First-principles data

tetragonal Ba1 Mg1 Si1 (P4/nmm) by r²SCAN -> average partial charge on barium by Bader partitioning 1.14 e, average partial charge on magnesium by Bader partitioning 1.48 e, average partial charge on silicon by Bader partitioning -2.63 e
LaNiO3 (Pnma) by r2SCAN+U -> on-site magnetic moment m_Ni 1.19 μ_B